{"compound": "rhombohedral Bi2Se3", "system": "Si substituting for Se (Si_Se), Wyckoff position 6c, coordinated by 3 Bi at an average distance of 2.85 Å", "method": "DD-RSH-CAM", "remark": "a further charge may be stable; this method missed its lab check", "maximum stable charge state [e]": 4, "minimum stable charge state [e]": 0.00}
{"compound": "Ga7AlAs8", "space_group": "F-43m", "system": "Zr substituting for Ga (Zr_Ga), site 24g of an ordered alloy, 4 As neighbours, ⟨d⟩ = 2.46 Å", "method": "r2SCAN with HSE06 band edges", "remark": "this method missed its lab check", "maximum stable charge state [e]": 1, "minimum stable charge state [e]": 0.00}
{"compound": "orthorhombic SrBi2Ta2O9", "space_group": "Cmc21", "system": "C substituting for O (C_O), at the 8b Wyckoff position with 1 Ta nearest neighbours, average distance 1.89 Å", "method": "HSE06", "remark": "a lower state may be missing", "maximum stable charge state [e]": 6, "minimum stable charge state [e]": -2}
{"compound": "luzonite Ga3AlAs4", "space_group": "P-43m", "system": "interstitial Mg, an ordered alloy", "method": "HSE06", "remark": "a further charge may be stable; a lower state may be missing; this method missed its lab check", "maximum stable charge state [e]": 2}
{"compound": "MgZnSe2", "space_group": "P-4m2", "system": "Re substituting for Mg (Re_Mg), alloy with an ordered atomic arrangement", "method": "HSE06", "remark": "a charge may not be stable; a further charge may be stable", "maximum stable charge state [e]": 3}
{"compound": "rhombohedral Bi2Te3", "system": "Ar in an interstitial position (Ar_i)", "method": "HSE06", "remark": "a lower state may be missing; the carriers may be the host's own; a charge may not be stable; this method missed its lab check", "maximum stable charge state [e]": 2, "minimum stable charge state [e]": 0.00}
{"compound": "Mg3CdTe4", "space_group": "P-43m", "system": "interstitial W, an ordered alloy", "method": "DD-RSH-CAM", "remark": "a lower state may be missing; a further charge may be stable; this method missed its lab check", "maximum stable charge state [e]": 3, "minimum stable charge state [e]": 0.00}
{"compound": "Ge4SeS3", "space_group": "P-1", "system": "Au substituting for Ge (Au_Ge), ordered alloy, 2i site coordinated by 2 S and 1 Se, mean distance 2.48 Å", "method": "r2SCAN+rVV10 with HSE06 band edges", "remark": "a further charge may be stable; this method missed its lab check", "maximum stable charge state [e]": 1, "minimum stable charge state [e]": -3}
{"compound": "Al7BN8", "space_group": "Cm", "system": "Cr substituting for B (Cr_B), alloy with an ordered atomic arrangement", "method": "DD-RSH-CAM", "remark": "this method missed its lab check", "maximum stable charge state [e]": 1}
{"compound": "MgZnO2", "space_group": "Pmc21", "system": "Pd on Zn's site, an ordered alloy", "method": "r2SCAN with HSE06 band edges", "maximum stable charge state [e]": 2, "minimum stable charge state [e]": -1}
{"compound": "Al2SbAs", "space_group": "P-4m2", "system": "Cl in an interstitial position (Cl_i), alloy with an ordered atomic arrangement", "method": "DD-RSH-CAM", "remark": "a lower state may be missing; this method missed its lab check", "maximum stable charge state [e]": 1, "minimum stable charge state [e]": -1}
{"compound": "Al8SbAs7", "space_group": "F-43m", "system": "Cl on Sb's site, an ordered alloy", "method": "DD-RSH-CAM", "remark": "a further charge may be stable", "maximum stable charge state [e]": 2, "minimum stable charge state [e]": 0.00}
{"compound": "B1 PbS", "system": "F substituting for S (F_S)", "method": "HSE06", "remark": "a further charge may be stable; this method missed its lab check", "maximum stable charge state [e]": 1, "minimum stable charge state [e]": 0.00}
{"compound": "BiSbTe3", "space_group": "P2/m", "system": "Ba substituting for Sb (Ba_Sb), alloy with an ordered atomic arrangement", "method": "DD-RSH-CAM", "remark": "this method missed its lab check", "maximum stable charge state [e]": 0.00, "minimum stable charge state [e]": -1}
{"compound": "hexagonal La2O3", "system": "Be substituting for La (Be_La)", "method": "DD-RSH-CAM", "remark": "this method missed its lab check", "maximum stable charge state [e]": 3, "minimum stable charge state [e]": -1}
{"compound": "MgZn7Se8", "space_group": "F-43m", "system": "O in an interstitial position (O_i), alloy with an ordered atomic arrangement", "method": "DD-RSH-CAM", "remark": "a further charge may be stable; a lower state may be missing; this method missed its lab check", "maximum stable charge state [e]": 0.00, "minimum stable charge state [e]": -2}